Formula  Theory  Ta-H distance in the transition state (breaking bond) [Å]  Magnitude of the transition state's imaginary frequency (rigid slab) [cm-1]  Net Bader charge on the adsorbate in the transition state [e]  Zero-point correction to the forward barrier [eV]
reaction TaH* → Ta* + H* on N-terminated ε-TaN(10-11)  rev-vdW-DF2  2.77  395  0.35  -0.07